First-principles data

Task: estimate the r2SCAN meta-GGA result for a (101)-oriented surface of Ir4Cu2Ga9 (P-4c2).
Answer: specific surface energy 1.4 J/m^2

Task: estimate the r2SCAN meta-GGA result for the (0001) surface of W2NiP4 (R-3m) (no spin).
Answer: work function 5.7 eV

Task: estimate the r2SCAN meta-GGA result for Li2Sr3B26 (Cmmm).
Answer: K0 153 GPa

Task: estimate the HSE06 hybrid DFT result for Sr3Al2Si3O12 (Ia-3d).
Answer: calculated band gap 6.4 eV